{"compound": "intermetallic Hf₃Zr₃PtBi₂", "space_group": "P6̄2m, hexagonal", "method": "r²SCAN", "nearest neighbours (Hf–Pt) [Å]": 2.68, "nearest neighbours (Hf–Bi) [Å]": 3.04, "nearest neighbours (Zr–Bi) [Å]": 3.05}
{"compound": "Li6O(PO4)Br", "space_group": "F-43m", "method": "r2SCAN shifted to the HSE06 gap", "refractive index at long wavelengths": 1.65, "electronic permittivity": 2.72, "refractive index at 589 nm": 1.67, "Abbe number": 58, "onset of direct absorption at 1 per μm [eV]": 7.08, "computed onset above band gap [eV]": 0.01}
{"compound": "Ba₆N₃ClF₂", "space_group": "P3̄m1, trigonal", "method": "r2SCAN+rVV10 shifted to the HSE06 gap", "refractive index at 589 nm (across c)": 2.45, "refractive index at 589 nm (along c)": 2.38}
{"compound": "C₆H₆N₂S", "space_group": "P2₁/c, monoclinic", "method": "r2SCAN+rVV10", "bulk over shear modulus": 2.93, "longitudinal sound speed [km/s]": 3.53, "transverse sound speed [km/s]": 1.71, "mean sound speed [km/s]": 1.92, "Debye temperature [K]": 263, "minimum lattice thermal conductivity [W/(m K)]": 0.82}
{"compound": "Fe2NiIr", "space_group": "Pmmm", "method": "r²SCAN", "absorption of a small sphere in water (400 to 700 nm) [μm²/μm³]": 8.4, "absorption of a small sphere in water (700 to 1350 nm) [μm²/μm³]": 2.6}
{"compound": "KGdMgSe₃ (potassium gadolinium magnesium selenide)", "space_group": "Cmcm, orthorhombic", "method": "r2SCAN+rVV10", "formation energy [eV per atom]": -1.77}
{"compound": "CsFe(HPO4)F2", "space_group": "C2221", "method": "r2SCAN+U", "field gradient Vzz (P) [×10²¹ V/m²]": 1.76, "field gradient's asymmetry (P)": 0.32}
{"compound": "C24H26O6S2", "space_group": "P-1", "method": "r2SCAN+rVV10", "mean Bader basin volume (C) [Å³]": 10.5, "mean Bader basin volume (H) [Å³]": 6.0, "mean Bader basin volume (O) [Å³]": 16.8, "mean Bader basin volume (S) [Å³]": 16.9}
{"compound": "AlTi₃N₄ (aluminum titanium nitride)", "space_group": "Pm3̄m, cubic", "method": "r²SCAN", "remark": "metallic, and in good metals electrons carry most of the heat", "electronic thermal conductivity by Wiedemann Franz at 300 K [W/(m K)]": 33, "bulk over shear modulus": 1.43, "longitudinal sound speed [km/s]": 10.4, "transverse sound speed [km/s]": 6.28, "mean sound speed [km/s]": 6.95, "Debye temperature [K]": 985, "minimum lattice thermal conductivity [W/(m K)]": 2.9}
{"compound": "YMg2", "space_group": "Fd-3m", "method": "r²SCAN", "interband ε2 (0.5 eV)": 121, "interband ε2 (0.75 eV)": 47, "interband ε2 (1 eV)": 34, "interband ε2 (1.25 eV)": 17, "interband ε2 (1.5 eV)": 9.9, "interband ε2 (2 eV)": 8.9}
{"compound": "Ni5RuPt4", "space_group": "P4/mmm", "method": "r²SCAN", "formation energy [eV per atom]": -0.06}
{"compound": "Pd₈Au₂B (palladium gold boride)", "space_group": "Imm2, orthorhombic", "method": "r²SCAN", "field gradient Vzz (B) [×10²¹ V/m²]": -0.48, "field gradient's asymmetry (B)": 0.21, "quadrupole coupling size (B) [MHz]": 0.471, "highest NQR line (B) [MHz]": 0.237}
{"compound": "Na₂CaPbCl₆ (sodium calcium lead chloride)", "space_group": "R3, rhombohedral", "method": "r2SCAN+rVV10", "hole mass (in the ab plane) [m_e]": 4.8, "hole mass (along c) [m_e]": 15}
{"compound": "Mo2RuSi", "space_group": "Immm", "method": "r²SCAN", "reflectance (450 nm) [%]": 58, "reflectance (550 nm) [%]": 56, "reflectance (633 nm) [%]": 57, "reflectance (650 nm) [%]": 57}
{"compound": "Ba₂AgAu₆Si (barium silver gold silicide)", "space_group": "R3̄m, rhombohedral", "method": "r²SCAN", "field gradient Vzz (Si) [×10²¹ V/m²]": 1.91, "field gradient's asymmetry (Si)": 0.01}
{"compound": "Cs₂CeSc₂S₆ (cesium cerium scandium sulfide)", "space_group": "C2/m, monoclinic", "method": "r2SCAN+rVV10 shifted to the HSE06 gap", "refractive index at 589 nm (perpendicular to the ab plane)": 2.20, "refractive index at 589 nm (along a)": 2.49, "refractive index at 589 nm (along b)": 2.49}